Relaxed structures from a DFT study of these cases, among others:
- the removal of one surface atom as Pt(g) on bare Pt(111)
- the reaction 1/2 Cl2(g) → Cl(surface) on initially bare Pt(111), after adsorbing 1.2 Cl per nm²
- the reaction Cl(g) → Cl(surface) on initially bare Pt(111), after adsorbing 1.2 Cl per nm²
- the reaction HCl(g) → Cl(surface) + 1/2 H2(g) on initially bare Pt(111), after adsorbing 1.2 Cl per nm²
- the removal of one surface atom as Pt(g) on initially bare Pt(111), after adsorbing 1.2 Cl per nm²
- the removal of one surface atom as PtCl2(g) on initially bare Pt(111), after adsorbing 3.7 Cl per nm²
- the reaction 1/2 Cl2(g) → Cl(surface) on initially bare Pt(111), after adsorbing 3.7 Cl per nm²
- the reaction Cl(g) → Cl(surface) on initially bare Pt(111), after adsorbing 3.7 Cl per nm²

They can include metastable forms and reference structures, such as a clean host or a free molecule. Learned potentials proposed many of the starting structures, and made any amorphous part.

The surface at one coverage (Cl3Pt60, net moment 9.1 μB), relaxed in r2SCAN+rVV10 with the first 24 atoms held:
63
Lattice="9.615 0 0 -4.8075 8.3268 0 0 0 29" pbc="T T F"
Pt 3.205 0 2
Pt 8.012 0 2
Pt 0.801 1.388 2
Pt 5.609 1.388 2
Pt -1.603 2.776 2
Pt 3.205 2.776 2
Pt 0.801 4.163 2
Pt 5.609 4.163 2
Pt -1.603 5.551 2
Pt 3.205 5.551 2
Pt -4.006 6.939 2
Pt 0.801 6.939 2
Pt 1.603 0 4.266
Pt 6.41 0 4.266
Pt -0.801 1.388 4.266
Pt 4.006 1.388 4.266
Pt 1.603 2.776 4.266
Pt 6.41 2.776 4.266
Pt -0.801 4.163 4.266
Pt 4.006 4.163 4.266
Pt -3.205 5.551 4.266
Pt 1.603 5.551 4.266
Pt -0.801 6.939 4.266
Pt 4.006 6.939 4.266
Pt 4.807 -0.001 6.509
Pt 9.601 -0.001 6.519
Pt 2.411 1.399 6.52
Pt 7.218 1.375 6.519
Pt 0 2.775 6.509
Pt 4.793 2.775 6.519
Pt -2.397 4.175 6.52
Pt 2.41 4.151 6.519
Pt -0.014 5.551 6.52
Pt 4.807 5.55 6.509
Pt -2.397 6.926 6.52
Pt 2.41 6.951 6.52
Pt 0.798 1.39 8.737
Pt 5.606 1.382 8.736
Pt -1.599 2.774 8.737
Pt 0.798 4.157 8.737
Pt 5.606 4.166 8.737
Pt 3.209 5.549 8.737
Pt 0.798 6.941 8.737
Pt 5.606 6.933 8.737
Pt -1.599 8.325 8.737
Pt 3.204 2.774 8.88
Pt -1.603 5.55 8.883
Pt 3.204 8.325 8.881
Pt 6.408 2.771 10.986
Pt 1.601 5.547 10.986
Pt -3.206 8.323 10.986
Pt 3.988 1.413 11.075
Pt 8.796 1.355 11.075
Pt 1.635 2.771 11.075
Pt 3.989 4.13 11.075
Pt -0.819 4.188 11.076
Pt -3.173 5.547 11.077
Pt -0.819 6.907 11.077
Pt 3.988 6.964 11.075
Pt 1.635 8.323 11.076
Cl -0.001 2.772 12.949
Cl 4.809 5.547 12.949
Cl -0.001 8.318 12.949
